Within PET-OMAD-S (machine-learned potential), Cs3AgBr4 (Pm-3m) (remark: doubtful: the cell and its end members may not have kept one structure) is found to have a formation energy referenced to the Fm3̄m phases of AgBr and CsBr of 176.8 meV per atom.